Calculated properties

- Sb2Te3 (R-3m), sheet, 1 layer: PBE+D4 electron affinity (EA) 4.1 eV
- NiZnAl4 (I422, No. 97): MACE-MPA-0 (machine-learned potential) wavenumber of the lowest-lying optical phonon at the Brillouin zone centre (negative if imaginary) 124.5 cm-1
- ZnO (F-43m): PBEsol ΔEf -1.5 eV per atom; vs experiment: ZnO (zincite, P63mc): formation enthalpy = -348.3 kJ/mol (298 K)
- HfPt2SSe5 (Cm, No. 8), isolated sheet, layer count 1: LDA (remark: doubtful) electron affinity (EA) 5.0 eV
- PtNiSi2 (Pmn2_1, No. 31), neutral Pt monovacancy (V_Pt), relative to the pure elements, supercell of 32 atoms: PBE E_form 2.0 eV
- WGeSi (I4mm, No. 107), Sb substituting for Ge (Sb_Ge), 11.1% Sb-doped: PBEsol unit-cell edge length a 3.273 Å, unit-cell parameter c 8.092 Å, average of the 10 shortest interatomic distances from the doping site 2.732 Å, change in average atomic volume 1.954 %
- WMoS2Se2 (P3m1), neutral Mo vacancy, 24-atom cell: PBE+D3(BJ) average outward movement of the atoms coordinating the defect site -0.042 Å, maximum host-atom displacement 0.098 Å
- ordered W0.5Mo0.5Si2 (0 1 0) (P2_1/m, No. 11), 9.1 Å thick film: PBE average DOS within approximately ±0.2 eV of the Fermi level 0.489 states/eV per atom